According to HSE06-D3(BJ)//r2SCAN+rVV10, the reaction O-Sb(OEt)2* + H2S → O-Sb(OEt)(SH)* + EtOH (co-reactant's ligand exchange; following O-H* + Sb(OEt)3 → O-Sb(OEt)2* + EtOH; the grafted Sb is bonded to one O of the surface) on α-cristobalite SiO₂(101) with 4.9 Q3 silanols (single Si-OH) per nm² (1.63 nm² cell) (remark: r2SCAN+rVV10 missed its lab check on barriers) has an activation barrier (from the adsorbed state) of 0.43 eV, a transition-state energy (relative to the separated reactants) of -0.04 eV, a reverse barrier (from the adsorbed products) of 0.08 eV and an overall barrier (largest rise from any state to a later one, desorption included) of 0.43 eV.